Formula  Symmetry  Functional  Remark  Electron effective mass [m_e]
Li2CdGeSe2Te2  Fmm2  r²SCAN  -  0.27
Ba2TlVO6  Fm-3m  SCAN  -  0.31
Ca2IrH5  I4mm  GGA-PBEsol  -  0.62
AgAl2O3Cl  Cm  HSE12  -  0.41
BaCd2O3  P-3m1  PBEsol+D3  -  0.20
HfSn3S5Se3  R3m  mBJ  -  0.47
CaMg2As2O8  P-3  r²SCAN+rVV10  -  0.47
In2Br5Cl  P1  r²SCAN+D3(BJ)  -  0.42
SrCaHf2O6  Pmc2_1  r²SCAN+rVV10  -  0.74
AgSbF6  R-3  BLYP  -  0.79
NaGaS2  P-3m1  LDA  -  0.44
Mg2Si2P3Bi  C2  r²SCAN+D4  -  0.31
FrBiCl6  R-3  r²SCAN  doubtful  1.21
MgZnSn2P3Sb  P1  PBEsol+D3(BJ)  doubtful  0.08
CsNaHgTe2  I-4m2  vdW-DF-C09  -  0.10
Rb4KAgTe2H2  I4/mmm  r²SCAN  -  0.37
ZnHfN2  R-3m  GGA-PBEsol  -  0.56
MgSnHg2S4  I-42m  HISS  -  0.40
Rb6OTe2  P-3m1  LDA  -  0.23
Li3NbO4  I-42m  GGA-PBEsol  -  2.42
PTaO4  Amm2  GGA-PBEsol  -  1.27
Cs2AuAs  Cmcm  HLE17  -  0.49
Pb2CdSSe2  P-3m1  HSE  -  0.17
Ca2Mg2SiGe  Pmc2_1  TASK  -  0.53
LiThNS  R-3m  WC  -  0.63
RbAgCdTe2  I-4m2  r²SCAN  -  0.17
Li3BrICl  Cc  r²SCAN  -  0.41
Ca3Ta2O8  R-3m  r²SCAN  -  0.46
B2Cl3I3  P-6  r²SCAN+D3(BJ)  -  1.94
Y2Cl2IBr3  P1  r²SCAN+D3(BJ)  doubtful  1.38
Na2Sn2O5  C2/m  r²SCAN  -  0.33
Cd2Mg2SSe3  P3m1  LDA  -  0.14